{"compound": "NaCuS", "space_group": "P-6m2, No. 187", "method": "RPA@r2SCAN", "enthalpy of formation [eV atom⁻¹]": -0.87}